First-principles data

r²SCAN+U predicts that Cu4WO5 (I-4) has a density of 6.06 g/cm³ and an energy above competing phases of 107 meV/atom. r²SCAN+U predicts that cupromolybdite (Cu3Mo2O9) has a density of 4.50 g/cm³ and an energy above competing phases of 9 meV/atom.